First-principles data

Compound	Space group	System	Functional	Remark	Result
(InxSc1−x)2O3 (x = 0.75)	Ia-3, cubic	randomly substituted solid solution	DFT-r2SCAN	-	formation enthalpy -2.33 eV/atom
gamma-Ca2SiO4	Pnma	Ca vacancy, site 4a at 0 0 0, in the growth that favours it most	r2SCAN with HSE06 band edges	further charges may be stable	formation energy ΔE_f with the Fermi level at the center of the bandgap 1.39 eV